Calculated properties

Sn2AgLa8 (#12) by PBEsol → theoretical bandgap 0.0 eV